DFT results

low-density non-crystalline InGaZnO4 (mass density 5.24 g/cm³), O atom (bonded to 1 In, 1 Ga and 1 Zn; 3.65 Å from the defect) at interstitial H (charge +1; as a hydroxyl; nearest metals Ga at 2.3 Å, Zn at 2.6 Å, In at 2.6 Å, Zn at 3.1 Å and Zn at 3.4 Å) by DFT-r2SCAN (remark: not checked against measurements; a learned potential made the glass; without the cell's charged background, about 0.2 eV higher per unit of positive charge; with the core hole its sign may differ) => initial-state O 1s core-level shift (CLS) from the mean O binding energy in the defect-free film 0.02 eV, ΔE_B(O 1s, initial state) with respect to the same site in the defect-free cell 0.11 eV